{"compound": "CrPd3Cu3", "system": "(0001) film, slab thickness of about 11 Å, surface indexed in the ordered cell", "method": "HSE06 hybrid DFT", "remark": "not the ground state", "calculated Eg [eV]": 0.00}
{"compound": "Pt2Zn3Sn2", "space_group": "No. 194", "system": "Ag_Zn (9-fold site), substituted fraction x = 1/18", "method": "HSE06 hybrid DFT", "D(E) averaged from about 0.4 eV below to about 0.4 eV above EF [states/eV per atom]": 0.241}